Calculated properties

r2SCAN+rVV10 run on bare wurtzite ZnO(10-10), ligand transfer O* + SOBr2 → O-SOBr* + Br*, which hands Br to a top Zn atom (originally bonded to 3 O), 1.34 nm² cell (remark: other bonds change too; the saddle covers only a later part of the step) finished: Br-Zn separation at the saddle point (bond formed in the reaction) = 3.01 Å, S-O separation at the saddle point (bond formed in the reaction) = 1.53 Å, interatomic S-Br distance in the activated complex (bond cleaved by the reaction) = 2.89 Å, lower bound on the imaginary frequency of the transition state = 18 1/cm
r2SCAN+rVV10 run on ZnF₂(110) facet, ligand transfer F* + SiBr4 → Br* + SiFBr3, which hands Br to a top Zn atom (originally bonded to 5 F), 1.65 nm² surface cell finished: Br-Zn separation at the saddle point (bond formed in the reaction) = 2.59 Å, Si-F separation at the saddle point (bond formed in the reaction) = 2.18 Å, interatomic Si-Br distance in the activated complex (bond cleaved by the reaction) = 2.35 Å, lower bound on the imaginary frequency of the transition state = 108 1/cm